First-principles data

When Mo(CO)6 adsorbed on a full inhibitor layer of trichloro(propyl)silane (bound by Si(nPr)Cl3 + H* → SiC3H7Cl2* + HCl; 2.6 per nm²) on non-crystalline Si₃N₄ with 4.3 surface NH₂ and 4.3 surface NH per square nanometer (1.16 nm² supercell) is calculated with transition-state theory on r2SCAN+rVV10 (remark: not checked against measurements; one patch of a glass that a learned potential made; the slab has a lower form; with estimated vibrations), the Arrhenius activation energy of molecular desorption at 250 °C is 0.49 eV, the log10 of the attempt frequency for molecular desorption in s⁻¹ at 250 °C is 16.4, the log10 of the rate constant for non-dissociative desorption in s⁻¹ at 150 °C is 10.6, the log10 of the rate constant for non-dissociative desorption in s⁻¹ at 250 °C is 11.7 and the log10 of the rate constant for non-dissociative desorption in s⁻¹ at 350 °C is 12.4.